r2SCAN meta-GGA gives Ca2InAl (Fm-3m) an interband ε2 (0.5 eV) of 3.6, an interband ε2 (0.75 eV) of 4.1, an interband ε2 (1 eV) of 10, an interband ε2 (1.25 eV) of 13, an interband ε2 (1.5 eV) of 19 and an interband ε2 (2 eV) of 14. r2SCAN meta-GGA predicts that barium holmium tantalate (I4/m) has an electrons per atom (filled shells, O 2p) of 5.1 and a band centre from the valence band top (filled shells, O 2p) of -1.65 eV. r2SCAN meta-GGA gives Y2ZrN3 (I4/mmm) a reflectance (450 nm) of 19 %, a reflectance (550 nm) of 7 %, a reflectance (633 nm) of 10 % and a reflectance (650 nm) of 27 %. r2SCAN+rVV10 gives TaBTe (R-3m) a computed band gap with spin-orbit coupling of 0.00 eV. HSE06 hybrid DFT gives Zn2CrF6 (P21/c) a sizes of the largest moments within atomic spheres (Cr) of 3.14 μB. r2SCAN meta-GGA gives HfCo2Si2 (I4/mmm) a computed band gap with spin-orbit coupling of 0.00 eV. r2SCAN+rVV10 gives Fr2CuSb (Cmcm) a field gradient Vzz (Fr) of -9.67 ×10²¹ V/m², a field gradient's asymmetry (Fr) of 0.13, a field gradient Vzz (Cu) of -9.04 ×10²¹ V/m², a field gradient's asymmetry (Cu) of 0.22, a quadrupole coupling size (Cu) of 48.1 MHz and a highest NQR line (Cu) of 24.2 MHz. r2SCAN meta-GGA predicts that alpha-iron tetraphosphide (P2_1/c) has an electrons per atom (filled shells, Fe 3d) of 7.1, a band centre from the valence band top (filled shells, Fe 3d) of -1.56 eV, an electrons per atom (filled shells, P 3p) of 3.4 and a band centre from the valence band top (filled shells, P 3p) of -4.60 eV. r2SCAN+rVV10 gives LiAuI4 (P2_1/c) an electron mass within layers of 0.97 m_e, an electron density of states mass of 1.2 m_e, an effective density of conduction states at 300 K of 3.3e+19 per cm³, a distance to the next conduction band of 0.58 eV, a hole mass of 1.9 m_e and a hole mass within layers of 2.4 m_e. r2SCAN+rVV10 gives RbPu2Br5 (I4/mcm) a magnetisation of 0.58 T and a spin polarisation at Fermi level of 100 %. r2SCAN+rVV10 predicts that AuBrF6 (P2_1) has a mean electron effective mass of 11.00 m_e. r2SCAN meta-GGA predicts that Ca2AgIn (Pmma) has a volume of 26.6 Å³/atom.